Calculations on an O atom (bonded to 2 Ga and 1 Zn; 3.10 Å from the defect) at an O vacancy (charge +2; the missing O was bonded to 2 Ga and 1 Zn; nearest metals Ga at 2.3 Å, Zn at 2.7 Å, Ga at 3.2 Å, Ga at 3.4 Å and Zn at 3.5 Å) in amorphous phase of In-Ga-Zn-O with 1:3:2 cation stoichiometry with LAK on r2SCAN geometries (remark: such values missed their lab check; a learned potential made the glass) yield an oxygen-17 quadrupolar coupling C_Q of -4.12 MHz.
Calculations on the reaction 2 [Al(N(CH3)2)3]2(g) + TiI4(g) → TiAl2(s) + 2 Al(N(CH3)2)I2(g) + 10 CH3NCH2(g) + 5 H2(g) with rev-vdW-DF2 (remark: this method missed its lab check, putting depositions too far uphill) yield a reaction energy from total electronic energies of 17.49 eV, a Gibbs free energy of reaction at 200 °C and 1 bar partial pressure of each gas of 4.97 eV, a Gibbs free energy of reaction at 300 °C and 1 bar partial pressure of each gas of 2.76 eV and a Gibbs free energy of reaction at 400 °C and 1 bar partial pressure of each gas of 0.54 eV.
Calculations on polar o-Hf₀.₅Zr₀.₅O₂ with 6.25% of the cations replaced by Ti ((001) epitaxial film, 0% biaxial strain, alloy modeled by one Hf₁₅Zr₁₅Ti₂O₆₄ SQS) with DFT-r2SCAN (remark: not checked against measurements) yield an a-axis length of 5.265 Å, a b of 5.031 Å and a unit-cell parameter c of 5.065 Å.
With DFT-r2SCAN, we obtain for the point defect N_{O} in Si₂N₂O [No. 36] (defect charge of -1) a Bader charge of one N atom 0.0 Å from the defect center of -2.23 e, a mean Bader charge on 2 Si atoms at 1.6 Å from the defect centre of 3.08 e, a mean Bader charge on 4 N atoms at 2.8 Å from the defect centre of -2.31 e, a mean Bader charge on 2 N atoms at 2.9 Å from the defect centre of -2.31 e, a mean Bader charge on 2 Si atoms at 3.3 Å from the defect centre of 3.12 e and a Bader charge of one O atom 3.4 Å from the defect center of -1.64 e.